{"compound": "low-density a-InGaZnO4 (ρ = 5.53 g/cm³)", "system": "H atom (neighbours Ga at 1.55 Å (which has 3 O); nearest O at 2.73 and 2.74 Å) at an O vacancy holding one H (charge 0; as H on metal; the missing O was bonded to 2 In and 1 Ga; nearest metals Ga at 1.7 Å, In at 2.6 Å, Ga at 2.9 Å, Zn at 3.2 Å and Ga at 3.5 Å)", "method": "r²SCAN", "remark": "a learned potential made the glass; it may ionize in a larger cell; this form is never the stable one in HSE06", "s-orbital spin population in the atom's PAW sphere [electrons]": 0.004}